| compound | space group | case | method | remark | result |
|---|---|---|---|---|---|
| InGa3PSb3 | P3m1 | -1% uniaxial strain along [0001] | GAM | - | volume per atom 30.2 Å3/atom |
| ZrMo4VN6 | R3 | - | GGA-PBEsol | without LO-TO splitting | highest-frequency Γ mode without LO–TO splitting 671 cm-1 |
| LiHfIrSn | F-43m | - | DFT-LDA | without LO-TO splitting | highest-frequency Γ mode without LO–TO splitting 385 cm-1 |
| half-Heusler LiAlGe | - | - | DFT-LDA | - | longitudinal sound speed in the polycrystalline material 6.271 km/s; transverse elastic wave velocity in the polycrystal 3.942 km/s; Debye temperature ΘD from the average sound velocity 502.5 K |
| InAl4NAs4 | R3m | - | PET-MAD-S 1.6 (machine-learned potential) | without LO-TO splitting | highest-frequency Γ mode without LO–TO splitting 703 cm-1 |
| NbZrTi2N4 | Pmm2 | - | HSE | - | DOS within ~0.2 eV of EF 0.348 states/eV per atom |
| W2IrPt | P4/mmm | - | DFT-LDA | - | computed bandgap energy 0.00 eV |
| CsK3NaH5 | Cm | - | r²SCAN | doubtful: the cell and its end members may not have kept one structure | mixing energy relative to CsK4H5 and CsNa4H5 in the C2/m structure 17.36 meV/atom |